Simulation summary

1. ordered Cd0.5Zn0.5Te0.5Se0.5 [R3m, rhombohedral]: MACE-MPA-0+D3(BJ) (machine-learned potential) (remark: doubtful: the cell and its end members may not have kept one structure) enthalpy of mixing ΔH_mix from the R3m end members CdZnTe2 and CdZnSe2 58.92 meV per atom
2. LaSi2NbO8(100) slab [I-4m2, tetragonal], 3.5 Å thick film: HSE06@PBE calculated E_g^dir 3.411 eV
3. In [Im-3m], (111) surface, 5.5 Å film: DFT (PBEsol) (remark: doubtful: it includes the strain energy of another functional's geometry) surface energy γ 0.4 J/m²; vs observed: In (I4/mmm): mean surface energy = 0.63 J/m² (generally measured just below the melting point)
4. ordered AgAl0.25Ga0.75O2 [R-3m, rhombohedral]: WC atomic volume 12 Å³/atom
5. ZnCdV2O7 [C2, monoclinic]: DFT (PBEsol) polycrystalline shear modulus in the Voigt-Reuss-Hill approximation 23.94 GPa, Young's modulus (Voigt–Reuss–Hill average) 66.63 GPa, maximum zone-centre vibrational frequency of the computational cell 902.9 1/cm, enthalpy of mixing ΔH_mix from the C2/m end members Zn2V2O7 and Cd2V2O7 7.516 meV per atom, Poisson's ratio (Voigt–Reuss–Hill average) 0.392, speed of sound (longitudinal, polycrystalline) 5.423 km/s
6. InAlMgO4 [R3m, rhombohedral]: r2SCAN meta-GGA cell length a 3.280 angstrom, lattice parameter c 25.11 angstrom, density 4.900 g/cm^3, mean distance to the closest neighbouring atom 1.939 angstrom, average distance from In to its 6 nearest neighbors 2.186 angstrom
7. Ag [Fm-3m], (001) surface, 4.0 Å film: DFT (PBEsol) DOS near E_F (about ±0.2 eV) 0.314 states/eV per atom
8. ScB3N4 [Imm2, orthorhombic], Si_B (site 4 of 4), 8.33% Si substitution: PBE+D3(BJ) (remark: doubtful) M_tot per cell 0.206 μB, maximum local spin moment 0.056 μB
9. barium sulphide (BaS), (110) surface slab, slab thickness of about 11 Å: PW91 electron affinity (EA) 2.0 eV
10. A15 trichromium silicide, V_Si^{×}, supercell size: 32 atoms, chemical potential limit: Si-rich: DFT-LDA (remark: doubtful: it includes the strain energy of another functional's geometry) formation enthalpy 4.4 eV
11. lithium magnesium nitride (LiMgN), (101) surface slab, slab thickness of about 12 Å: SCAN electron affinity (EA) 1.8 eV
12. ordered GaSe0.5S0.5 [P3m1, trigonal], 2D sheet, 2 monolayers: PET-OMAD-S+D3(BJ) (machine-learned potential) cleavage energy 0.5 J/m²
13. GeSb2SeTe3, 2D sheet: DFT (PBEsol) (remark: doubtful) electron affinity (EA) 5.3 eV
14. ZrTiNO [R3m], neutral Ti-on-Zr antisite, 28-atom cell, from the pure elements: DFT-LDA (remark: doubtful: it includes the strain energy of another functional's geometry) formation enthalpy 0.4 eV
15. TaVH [Cm, monoclinic]: DFT (PBEsol) cell length a 4.597 angstrom, b-axis lattice constant 3.212 angstrom, lattice parameter c 4.473 angstrom, density 11.71 g/cm^3, mean distance to the closest neighbouring atom 1.825 angstrom, ∠(a, c) of the conventional cell 90.20 degrees
16. ordered Cd0.25Hg0.25Zn0.5Se0.5S0.5 [Pm, monoclinic], Li_Hg, 1 out of 4: DFT (PBEsol) calculated widest band gap in the vicinity of the Fermi level 0.709 eV, calculated E_LUMO − E_HOMO 0.000 eV
17. SnSi7Ge8 [F-43m]: GFN1-xTB (tight binding) atomic volume 24 Å³/atom
18. ordered Sn0.5Si0.5O2 [I41md, tetragonal]: DFT (PBEsol) atomic volume 10 Å³/atom
19. ordered PbSe0.5Te0.5 [P4mm, tetragonal], V_Pb^{×} (next to 2 Se and 4 Te), 32-atom supercell, elemental reference states: DFT (PBEsol) formation enthalpy 2.1 eV
20. fcc palladium, Ga_Pd, 1 out of 27: DFT (PBE) energy of substitution -2.1 eV
21. cubic antiperovskite Ca3PbO: SevenNet-l3i5 (machine-learned potential) formation energy from the elements -1.6 eV per atom
22. CoNiSi2, (010) film, about 12 Å thick (on the ordered crystal's own axes), with Ru for the outermost Co: PW91 workfunction 4.0 eV
23. IrCu6Al [P4/mmm], Au substituting for Ir, 1 in 4: MACE-MPA-0 (machine-learned potential) energy of substitution -0.5 eV
24. fcc platinum, Pd_Pt, 1 out of 27: AM05 DOS near E_F (about ±0.4 eV) 1.558 states/eV per atom